Computed values

platinum dialuminide in Fm-3m, fluorite structure, uniaxial tension along [111], all other stress components relaxed by r2SCAN (remark: past the first instability in r2SCAN) => d(Pt–Al) of the most stretched bond at tensile strain ε = 17.5% 2.836 Å, d(Pt–Al) of the most stretched bond at tensile strain ε = 20% 2.893 Å, d(Pt–Al) of the most stretched bond at tensile strain ε = 22.5% 2.955 Å, d(Pt–Al) of the most stretched bond at tensile strain ε = 25% 3.025 Å, d(Pt–Al) of the most stretched bond at tensile strain ε = 27.5% 3.100 Å, d(Pt–Al) of the most stretched bond at tensile strain ε = 30% 3.181 Å